Sr2CaTi3O9 (Cmmm), -2% uniaxial strain along [010]
functional: PBE
calculated band gap: 1.8 eV

BaH₂GeO₄ (I-42d, No. 122), at 6 GPa
functional: HSE06@PBE
calculated band gap: 6.4 eV

ordered Si₀.₅Ge₂.₅N₄ (Cc, No. 9)
functional: HSE06
calculated band gap: 4.2 eV

HfOS (P213)
functional: r2SCAN
calculated band gap: 3.3 eV

Ag₂PbSiO₄ (P-3m1, No. 164), at 4 GPa
functional: HSE03
calculated band gap: 0.0 eV

LiF (Fm-3m, No. 225), at 20 GPa
functional: r2SCAN
calculated band gap: 12.5 eV
experimental value: LiF (NaCl structure, Fm-3m) at ambient pressure: band gap = 13.6 eV

VNiAs (F-43m, No. 216), on the lattice of VNiSb
functional: PBE
calculated band gap: 0.0 eV

ordered Hg₀.₂₅Mg₀.₇₅S₀.₅Se₀.₅ (P3m1, No. 156), -3% biaxial strain in the (11-20) plane, other dimensions held
functional: GW (G0W0@PBE)
calculated band gap: 2.1 eV